Compound	Space group	Case	Theory	Remark	Result
HfZr2N	C2	ε_[100] = +1%, uniaxial	DFT (r2SCAN)	without LO-TO splitting	highest Γ-point phonon frequency 501 1/cm
RbAuSeSO8	P1	-	r²SCAN+D4	doubtful: it includes the strain energy of another functional's geometry	formation energy referenced to the P-1 phases of RbAuS2O8 and RbAuSe2O8 1.771 meV/atom
Li4HgN2	R-3m	-	vdW-DF2	-	E_form -0.38 eV/atom
MgHg2ZnTe4	Pmm2	-	HSE12	-	electron effective mass m* 0.09 m_0
Ti2Ir2BiSb	P-4m2	-	DFT-PBEsol	doubtful	direction-averaged optical dielectric constant 19.75; polarization-averaged long-wavelength refractive index 4.444
RbBe2F5	C2	-	DFT (LDA)	-	electron effective mass m* 0.62 m_0
K2PdS2	Immm	-	DFT-PBEsol	without LO-TO splitting	highest Γ-point phonon frequency 323 1/cm
NbCu4	I4/m	-	DFT (LDA)	-	E_form 0.12 eV/atom
L11 PtPd	R-3m	-	HISS	-	theoretical band gap E_g 0.00 eV
HfPtPdCu	I-4m2	(001) biaxial strain, ε = +1.6%	DFT-PBEsol	doubtful	strain energy E_s 6.322 meV/atom
BaPbSe2	P4/mmm	-	DFT (LDA)	-	volume per atom 31.0 A^3/atom
YRhPO	P4/nmm	-	DFT (LDA)	doubtful: it includes the strain energy of another functional's geometry	E_form -2.25 eV/atom
TaNi2Si2	I4/mmm	-	DFT (r2SCAN)	-	volume per atom 12.6 A^3/atom
ordered Ti0.25Hf0.75B	Pmm2	-	PET-OMAD-S (machine-learned potential)	-	frequency of the lowest Γ-point optical mode (negative values denote imaginary frequencies) 105.6 1/cm
ordered AlP0.6As0.4	R3m	-	DFT (r2SCAN)	-	volume per atom 21.5 A^3/atom
Sn2GeSi5	P3m1	+0.8% biaxial strain in the (0001) plane	DFT-PBEsol	-	frequency of the lowest Γ-point optical mode (negative values denote imaginary frequencies) 44.98 1/cm
NbNiIrPt	Pmmm	-	AM05	-	frequency of the lowest Γ-point optical mode (negative values denote imaginary frequencies) 82.80 1/cm
BeCd4Se3Te2	Imm2	-	DD-r²SCANH	-	theoretical lowest direct bandgap 1.747 eV
Cs2TaOCl5	I4mm	-	TM	-	electron effective mass m* 1.56 m_0
ScPtPdIn	F-43m	-	MACE-MPA-0 (machine-learned potential)	-	B_0 120 GPa
GaH3	Immm	-	r²SCAN+D3(BJ)	doubtful	mean nearest-neighbour distance 1.742 Å; cell length b 3.420 Å; ⟨d_NN⟩ (Ga site, 6-fold coordination) 1.752 Å
Li2BaCaAs2	P-3m1	-	DFT (LDA)	without LO-TO splitting	highest Γ-point phonon frequency 405 1/cm
NiAs-type IrSn	P63/mmc	+1.5% biaxial strain in the (11-20) plane, other dimensions held	MACE-MPA-0 (machine-learned potential)	-	strain energy E_s 10.70 meV/atom; average in-plane stress (tensile positive) 5.466 GPa
LaSe2Cl2	C2/m	-	HSE06+D3(BJ)	doubtful	direction-averaged hole mass m_h (harmonic mean) 3.949 m_0